Simulation summary

amorphous InGaZnO4, O atom (neighbours Ga at 1.84 Å (which has 4 O), In at 2.23 Å (4 O), Zn at 2.35 Å (5 O), In at 2.40 Å (6 O); 5.22 Å from the defect) at an O vacancy holding one H (charge 0; as H on metal; the missing O was bonded to 3 In; nearest metals In at 2.0 Å, In at 2.2 Å, In at 2.3 Å, Zn at 3.1 Å and In at 3.1 Å) | r²SCAN (remark: not checked against measurements; a learned potential made the glass; the structure isn't a minimum in HSE06; it may ionize in a larger cell; this form is never the stable one in HSE06) | ¹⁷O isotropic hyperfine coupling constant -40.5 MHz | ¹⁷O HFC tensor principal value of least magnitude -33.0 MHz | ¹⁷O hyperfine tensor eigenvalue of second-largest magnitude -33.1 MHz | ¹⁷O hyperfine coupling A_zz (largest-magnitude principal value) -55.5 MHz
antipolar Pbca phase of ZrO2 with 12.5% Ti substitution on the cation sublattice, clamped to the polar phase's (111) plane at 0% biaxial strain, in its own lowest orientation, one quasi-random Zr28Ti4O64 cell | r2SCAN+rVV10 (remark: not checked against measurements) | shortest edge length of the pseudo-cubic unit cell 4.995 angstrom | intermediate-length cell edge in the pseudocubic setting 5.053 angstrom | long-axis lattice parameter of the pseudocubic cell 5.239 angstrom
Al4Sb3As [P-43m], Pd on Al's site, an ordered alloy, with the pure elements as reservoirs | HSE (remark: a hybrid suits this metal reservoir poorly; not checked against measurements) | energy of defect formation with the Fermi level at the gap centre 1.41 eV | equilibrium charge state for a mid-gap Fermi level -1 e | ΔE_f(q = +1) with the Fermi energy at the VBM 1.29 eV | ΔE_f(q = 0) with the Fermi energy at the VBM 1.50 eV | ΔE_f(q = -1) with the Fermi energy at the VBM 2.12 eV | ΔE_f(q = -2) with the Fermi energy at the VBM 3.41 eV
amorphous Ga2O3, Ga atom (with a share of the trapped electrons; neighbours O at 1.91, 1.93 and 2.02 Å; nearest metal Ga at 2.40 Å; 1.63 Å from the defect) at an O vacancy holding one H (charge -1; as H on metal; the missing O was bonded to 3 Ga; nearest metals Ga at 1.6 Å, Ga at 1.9 Å, Ga at 2.1 Å, Ga at 3.2 Å and Ga at 3.4 Å) | LAK ΔSCF on r2SCAN geometries (remark: not checked against measurements; a learned potential made the glass; metals trap two of the electrons; without the cell's charged background, about 0.2 eV higher per unit of positive charge) | Ga 2p XPS binding energy shift vs. the mean over Ga atoms in the defect-free film -0.39 eV
C-type Y2O3, substitutional Ge impurity at the Y site complexed with a substitutional Ge impurity at the Y site, charge +2, on the Y site with 6 O at 2.25 to 2.33 Å, atom: O with 1 Ge at 1.79 Å and 2 Y at 2.40 to 2.42 Å, 1.8 Å from the defect | PBEsol ΔSCF on r2SCAN geometries (remark: such values missed their lab check) | E_B(O 1s) − E_B(O 1s, perfect crystal) 1.04 eV
Ta diffusion along the coincidence interface of Ru(0001) with Si-terminated 3C-SiC(111), matched at 4:3 surface cells, rotated by 30°, SiC strained by 1.4% and 1.4% | RPBE (remark: the same calculation in r2SCAN missed its lab check; an idealized interface) | vacancy-mediated migration barrier of substitutional Ta on Ru sites along [2-1-10], as an Ta–vacancy pair 2.52 eV | vacancy-mediated migration barrier of substitutional Ta on Ru sites along [01-10], as an Ta–vacancy pair 2.52 eV
one sulfur atom incorporated on the silicon sublattice of ScSi at 2.1 Å below the scandium-terminated (010) face, axes c < a < b | BEEF-vdW on rescaled rev-vdW-DF2 geometries (remark: the same calculation in rev-vdW-DF2 missed its lab check on pure metals; run without spin, though it may be magnetic; reference state: run without spin, though it may be magnetic) | E_segr from a like site at 5.4 Å depth to this site (negative if exothermic) -0.32 eV
clean diamond(001)-2×1, neutral Sn atom on C's site, 1.01 nm² cell | RPBE//r2SCAN+rVV10 (remark: r2SCAN+rVV10 missed its lab check; includes a rearrangement of the surface; its electronic state is in doubt; other bonds change too) | E_seg, 9th → 2nd layer (negative if favorable) -10.30 eV
amorphous In-Ga-Zn oxide (In:Ga:Zn = 1:4:1), O atom (bonded to 2 Ga and 1 Zn; 3.91 Å from the defect) at an O vacancy holding one H (charge +1; as H on metal; the missing O was bonded to 2 Ga and 1 Zn; nearest metals Ga at 1.9 Å, Ga at 1.9 Å, Zn at 2.3 Å, Zn at 3.6 Å and Zn at 3.7 Å) | r²SCAN (remark: not checked against measurements; a learned potential made the glass; without the cell's charged background, about 0.2 eV higher per unit of positive charge; with the core hole its sign may differ) | initial-state chemical shift of the O 1s binding energy from its mean in the defect-free film -0.45 eV | initial-state contribution to the O 1s binding energy shift, referenced to the same atom with no defect present -0.29 eV
diffusion of the pair of substitutional Nb and a vacancy on Al sites in bulk CsCl-type IrAl | GGA-PBEsol (remark: not checked against measurements) | activation barrier for migration 3.80 eV
amorphous In2O3 (a-In2O3), O atom (bonded to 3 In; to 4 In without the defect; 3.06 Å from the defect) at an O vacancy holding two H (charge 0; as two H on metals; the missing O was bonded to 4 In; nearest metals In at 2.1 Å, In at 2.2 Å, In at 2.4 Å, In at 2.9 Å and In at 3.9 Å) | HSE06 on r2SCAN geometries (remark: such values missed their lab check; a learned potential made the glass) | nuclear quadrupole coupling constant C_Q of ¹⁷O 5.36 MHz
(111)-oriented aluminum with 1.2 × 10¹⁴ bromine atoms/cm² added to its bare surface, recoil ejection of AlBr from the surface, kick along the outward normal to the group AlBr as a whole, which has 6 Al-Al bonds to the surface and whose Al lies 2.37 Å below the highest atom, 0.83 nm² cell at 0 K, one trajectory after a recoil of 2.963 eV | r2SCAN molecular dynamics | outward normal displacement Δz of AlBr at 23.37 fs 0.54 angstrom | outward normal displacement Δz of AlBr at 46.72 fs 1.05 angstrom | outward normal displacement Δz of AlBr at 70.09 fs 1.51 angstrom | outward normal displacement Δz of AlBr at 101.26 fs 2.01 angstrom | outward normal displacement Δz of AlBr at 144.11 fs 2.52 angstrom | outward normal displacement Δz of AlBr at 202.55 fs 3.01 angstrom
amorphous multicomponent oxide with In, Ga and Zn cations in a mole ratio of 3:2:1, In atom (bonded to 6 O; 3.21 Å from the defect) at interstitial H (charge +1; as a hydroxyl; nearest metals Ga at 2.4 Å, Zn at 2.7 Å, In at 2.7 Å, Ga at 2.8 Å and In at 3.2 Å) | r²SCAN (remark: not checked against measurements; a learned potential made the glass; without the cell's charged background, about 0.2 eV higher per unit of positive charge; with the core hole its sign may differ) | initial-state chemical shift of the In 1s binding energy from its mean in the defect-free film 0.39 eV | initial-state contribution to the In 1s binding energy shift, referenced to the same atom with no defect present 0.30 eV
the aqueous oxidation of the Ge-H bond of Ge(GeH3)3-H (a cluster model of germanium) by H2O2 with NH3, 3 further explicit waters, etchant at 1 mol/L, its parts already together, one-step oxidation | r2SCAN-D4/SMD//B3LYP-D4 (remark: this method missed its lab check; ωB97M-V's barriers for Ge and SiGe are far above those from measured etch rates) | effective activation Gibbs energy at 25 °C (maximum rise above the lowest preceding minimum, reactants included) 86.4 kJ/mol | log10 k (Eyring, per bond, k in s⁻¹, 25 °C, 1 M preassociated etchant) -2.3
hydroxylated monoclinic HfO2(-111), with 2.3 terminal OH and 2.3 bridging OH per nm², those unreacted O-H bonds that were held in place (4 per cell) around the step O-H* + Ru(EtCp)(dmpd) → O-Ru(EtCp)* + Hdmpd (dmpd = 2,4-dimethylpentadienyl), 1.3 nm² cell | finite-field PBEsol (remark: not checked against measurements; the product may have lower forms; each bond is taken as a local mode) | summed IR stretch intensity (after the step, E ⊥ surface) 61 km/mol
h-BN, H interstitial complexed with a substitutional Si impurity at the B site, at the measured lattice, charge +1, spin 1/2, about Cs symmetry, nucleus: N with 3 B at 1.44 to 1.45 Å, 3.63 Å from the atom with the most spin, mean of 2 alike | r2SCAN on HSE06 geometries (remark: this charge is never the stable one; in a test radical the isotropic part was over 25% off the all-electron value) | ¹⁴N isotropic hyperfine coupling constant 2.54 MHz | axial part b of the ¹⁴N hyperfine interaction (A∥ = a_iso + 2b) 0.58 MHz
gaseous V(vinyl)4, name: tetravinylvanadium | ωB97X-D3(BJ) | net Hirshfeld charge on the V atom 0.42 e | Hirshfeld charge on each vinyl ligand -0.11 e | Hirshfeld spin density on V 1.01 | Hirshfeld spin population on each vinyl ligand 0.00
S-treated OSi2≡Si dangling bond near the interface of the HfO2/SiO2 bilayer on Si(001), 0.5 Å into the Si from interface 4, the lower (001) face of Si against SiO2 | r²SCAN (remark: one site in one model; shallow levels aren't counted; a lower structure may be missing; the passivant also bonds to other atoms; its rebonding leaves an atom further out short of a bond; its depth differs with its charge) | stable charge state q for E_F = E_V (Si) 0.00 e | q(E_F = E_C), Si -1 e
clean (101)-oriented anatase-type TiO2 surface, Si atom (bonded to 2 H and 2 Cl) of intact adsorbed SiH2Cl2, coverage 0.86 per nm² | PBEsol ΔSCF on r2SCAN+rVV10 geometries (remark: its lab check passed, but had no case like this; at best metastable, as a reacted form is lower) | E_B(Si 2p3/2) (adsorbate-free surface E_vac = 0, calibrated to one experimental line) 108.18 eV
monoclinic HfO2:Se (P21/c, Se on 1.56% of anion sites), stress-free, Hf32O63Se cell | HSE06 on r2SCAN+rVV10 geometries (remark: not checked against measurements) | computed bandgap energy (counting any defect levels) 4.36 eV
InAl7N8 [Cm, monoclinic], substitutional Pd impurity at the Al site, an ordered alloy, on the 2a site with 4 N neighbours at a mean 1.91 Å, with chemical potentials relative to the elements of -1.53 eV for Pd and -3.06 eV for Al | r2SCAN with HSE06 band edges (remark: an unsure finite-size correction; not checked against measurements) | ΔE_f(q = -3) with the Fermi energy at the VBM 15.44 eV
amorphous In-Ga-Zn oxide (In:Ga:Zn = 1:3:6), O atom (bonded to 1 Ga and 3 Zn; 2.81 Å from the defect) at an O vacancy with one H 2.9 Å away (charge -1; as H on metal; the missing O was bonded to 1 Ga and 3 Zn; the metals nearest to the vacant site are Zn at 1.7 Å, Ga at 1.7 Å, Zn at 1.7 Å, Zn at 2.6 Å and Zn at 2.9 Å) | LAK on r2SCAN geometries (remark: such values missed their lab check; a learned potential made the glass; metals trap two of the electrons, and in HSE06 such forms are almost never as stable as charge +1) | nuclear quadrupole coupling constant C_Q of ¹⁷O 2.19 MHz
outdiffusion of atomic oxygen at the nickel/silicon-terminated NiSi(010) surface, axes b < a < c, the most weakly bound atom of an adsorbed layer of 10.4 O atoms/nm² (6 per cell), with the others left on the surface, from its most stable site 2.15 to 4.3 Å deep to that up to 2.15 Å deep | RPBE on rescaled rev-vdW-DF2 geometries (remark: not checked against measurements) | zero-point-exclusive overall barrier height 0.28 eV
individual P atom on the (211) surface of Mo | RPBE (remark: the same calculation in r2SCAN+rVV10 missed its lab check on barriers) | lowest-barrier direction's hop activation energy 0.534 eV | adatom migration barrier for hopping in the second most favorable direction 1.130 eV
Ir [Fm-3m], Os migration by the vacancy mechanism, on Ir's site, paired with a vacancy of Ir | PBEsol on r2SCAN geometries (remark: the same calculation in r2SCAN missed its lab check on differences between solutes) | E_a for diffusion, equilibrium c_v 5.20 eV | Q at fixed vacancy concentration 3.36 eV
freestanding (100)-oriented antipolar Pbca ZrO2 thin film with a thickness of 6 cation layers, indexed on a 10.1 × 5.3 × 5.1 Å cell, with 1 NH3 taken up on each face per 27 Å² cell | LDA on r2SCAN+rVV10 geometries (remark: not checked against measurements; the bare film is only metastable) | energy of adsorption on the initially bare film, per NH3 (negative when energetically favoured) -1.785 eV
Ga-Zn-O in the amorphous phase (Ga:Zn at. ratio 5:1), O atom (of a hydroxyl; neighbours Ga at 1.90 Å (which has 4 O), Ga at 2.01 Å (5 O); H at 1.001 Å; 1.0 Å from the defect) at interstitial H (charge -1; as a hydroxyl; nearest metals Ga at 2.3 Å, Ga at 2.4 Å, Ga at 2.6 Å, Zn at 2.7 Å and Ga at 3.1 Å) | LAK ΔSCF on r2SCAN geometries (remark: a learned potential made the glass; metals trap two of the electrons; without the cell's charged background, about 0.2 eV higher per unit of positive charge) | O 1s XPS binding energy shift vs. the mean over O atoms in the defect-free film 0.75 eV
O interstitial near the amorphous Al2O3/amorphous In3GaZn2O8 interface, 1.5 Å into the amorphous Al2O3 from interface 2, bonded to 2 O at charge +2, bonded to 2 Al + 1 Ga at charge -2 | HSE (remark: one site in one model; the defect moves or rebonds away from this site; its depth differs with its charge) | spin-only total magnetic moment of the supercell, charge state -2 0.00 μ_B | nearest-neighbour distance of the O atom (O–Al), q = -2 1.740 angstrom | IAO charge of the O atom, charge state -2 -0.86 e
bare Ta(110), band of the bend of CH bonded to two C and Ru (mixed with the C-C stretch of CH bonded to two C and Ru; the 4th highest in wavenumber of 6 such; 2 modes per cell) at the reacting site after the step RuCp2 → Ru(C5H5)* + C5H5*, 1.2 nm² cell | GGA-PBEsol (remark: such values missed their lab check in r2SCAN+rVV10; the product may have lower forms) | intensity-weighted mean harmonic frequency 989 cm⁻¹
F on O's site in amorphous Ga-Zn oxide (Ga:Zn = 1:1), at an O site originally bonded to Ga at 1.83 Å, Ga at 1.88 Å, Zn at 1.99 Å | HSE (remark: a learned potential made the glass; not checked against measurements; one site in one model) | Fermi level, counted upwards from the conduction band minimum, at which the ion takes two electrons and parts into a neutral O vacancy and a distant ion (charge +1) 0.20 eV
AlH2I* dissociating to AlHI* + H* on Al/Cu-terminated η2-CuAl(001) (b < c < a) | harmonic transition-state theory on rev-vdW-DF2 (remark: this method missed its lab check on barriers; a lower path, on which other bonds change too, may exist; the barrier may be too low, as DFT didn't follow the whole path) | log10(k_1/s⁻¹), forward step, T = 200 °C 5.7 | log10(k_1/s⁻¹), forward step, T = 300 °C 7.1 | log10(k_1/s⁻¹), forward step, T = 400 °C 8.0 | log10 of the reverse rate constant in s⁻¹ at 300 °C, per site at unit coverages 7.5 | log10 of the probability of reaction per surface impingement from the gas at 300 °C 0.0
a single Ti adatom on Si(111), with one F on each top Si atom | GGA-PBEsol (remark: the same calculation in r2SCAN+rVV10 missed its lab check on metal adatoms; the adatom is metastable, as it's lower once it enters or rearranges the surface; an idealized termination) | adsorption energy relative to the free atom (negative = bound) -3.556 eV